* AcFe2H6 (P6/mmm): the RPA on the volume (on r²SCAN's orbitals) V0 (RPA) 9.27 A^3/atom